| Formula | Case | Method | Remark | ²⁹Si isotropic hyperfine coupling constant [MHz] | Axial component b of the ²⁹Si hyperfine tensor (A∥ = a + 2b) [MHz] |
|---|---|---|---|---|---|
| 4H-SiC | Si-site vanadium complexed with Si-site As, 4H polytype, charge 0, spin 1, on the hexagonal site of Si and the quasi-cubic site of Si, about Cs symmetry, nucleus: Si with 4 C at 1.85 to 1.91 Å, 3.01 Å from the atom with the most spin | PBEsol on HSE06 geometries | the isotropic part lacks core polarization | -23.3 | -0.88 |